Computed values

Formula; Space group; Theory; Result
intermetallic Ta2PtSn3; #115; DFT (r2SCAN); volume 20.7 Å³/atom
Mn3Ni24AlGe4; Pm-3m; DFT (r2SCAN); volume 11.1 Å³/atom
ScCoPt2; I4/mmm; DFT (r2SCAN); net moment 0.49 μB/atom
lead(IV) sulfide; #164; r2SCAN+rVV10; bulk modulus 34 GPa
aluminum tin oxide Al2Sn2O5; #14; r2SCAN+rVV10; "density 5.28 g/cm³; energy above competing phases 52 meV/atom; cohesive energy 5.66 eV/atom"
tantalum rhodium silicide TaRh3Si; #12; DFT (r2SCAN); energy of formation -0.74 eV/atom
cobalt tin fluoride CoSnF7; #148; r2SCAN+U+rVV10; volume 12.5 Å³/atom
magnesium manganese iron sulfide MgMnFeS3; #1; r2SCAN+rVV10; net moment 0.00 μB/atom
yttrium beryllium oxide Y2BeO4; #14; hybrid DFT (HSE06); theoretical band gap 6.13 eV
yttrium copper oxide YCu3O3; #52; hybrid DFT (HSE06); net moment 0.00 μB/atom
(11-20)-oriented ordered In0.5Ga0.5Se0.5S0.5 surface; #160; r2SCAN+rVV10; surface energy 0.85 J/m2
magnesium vanadium oxide Mg2VO4; #141; r2SCAN+DMFT at 600 K, paramagnetic; "largest instantaneous local moment along one axis by DMFT 1.51 μB; paramagnet's largest lasting local moment along one axis by DMFT 0.97 μB"